DFT results

C₁₂H₁₇ClN₂OS (space group P-1, #2); r2SCAN+rVV10; effective mass of electrons at an angle of 15° to the normal of the (100) plane: 11 mₑ; electron effective mass at 10° from [01−1]: 18 mₑ
BaMgSiO4 (space group P63); r²SCAN; principal component of the electric field gradient at the magnesium site: 0.88 ×10²¹ V/m²; asymmetry parameter of the electric field gradient at Mg: 0.85; unsigned quadrupole coupling constant (QCC) of Mg: 4.22 MHz; highest pure quadrupole resonance frequency of magnesium: 1.14 MHz; principal component of the electric field gradient at the silicon site: 0.71 ×10²¹ V/m²; asymmetry parameter of the electric field gradient at Si: 0.47
C₁₃H₆F₄I₂N₂S (space group P-1, #2); r2SCAN+rVV10; number of 2p electrons per carbon atom in filled states: 2.5; band center ε_2p − E_VBM of occupied C states: -5.55 eV; number of 1s electrons per hydrogen atom in filled states: 0.6; band center ε_1s − E_VBM of occupied H states: -6.54 eV; number of 2p electrons per nitrogen atom in filled states: 3.6; band center ε_2p − E_VBM of occupied N states: -6.63 eV
Cd5Te4Se (space group P3m1); r2SCAN+rVV10; modulus of rigidity: 13.2 GPa; elastic modulus (E): 35.9 GPa; ν: 0.36; volumetric mass density: 5.74 g/cm3; bulk modulus: 44.1 GPa; universal anisotropy: 0.29